Calculated properties

crystal  system  method  result
complex of V(N(CH₃)₂)3(NH₂NH) with HN(CH₃)₂ formed in the gas-phase protolysis of V(N(CH₃)₂)4 by N₂H₄  spin multiplicity 2  ωB97X-D3(BJ)  interatomic distance R(V-N) for the bond cleaved during the reaction 4.09 angstrom; Mayer bond order (MBO) of the V–N bond cleaved during the reaction 0.00; interatomic distance R(H-N) for the bond cleaved during the reaction 2.27 angstrom; Mayer bond order (MBO) of the H–N bond cleaved during the reaction 0.03; vanadium–nitrogen distance for the bond that the reaction forms 1.92 angstrom; Mayer bond order of the V–N bond formed in the reaction 1.29
the reactant complex of the gas-phase protolysis V(N(CH3)2)4 + HCOOH → V(N(CH3)2)3(HCOO) + HN(CH3)2  doublet  ωB97X-D3(BJ)  interatomic distance R(V-N) for the bond cleaved during the reaction 1.91 angstrom; Mayer bond order (MBO) of the V–N bond cleaved during the reaction 0.79; interatomic distance R(H-O) for the bond cleaved during the reaction 1.04 angstrom; Mayer bond order (MBO) of the H–O bond cleaved during the reaction 0.82; vanadium–oxygen distance for the bond that the reaction forms 3.78 angstrom; Mayer bond order of the V–O bond formed in the reaction 0.00